At the r²SCAN level, Ba3Bi4O12 in P4/mmm shows a bulk elastic modulus of 121 GPa.